First-principles data

According to PBEsol, the BaAuO2 (110) surface (C2/m) (thickness t = 14.7 Å) has a workfunction of 5.3 eV. According to r2SCAN, the YbMgSn (10-10) surface (P-62m) (thickness t = 19.5 Å) has a workfunction of 3.1 eV. According to PBEsol, the (10-10) surface of BaAu5 (P6/mmm) (16.0 Å film) has a workfunction of 4.5 eV. At the r2SCAN-L level, the Ni3Sn (001) surface (Pmmn) (thickness t = 13.5 Å) shows a workfunction of 4.6 eV.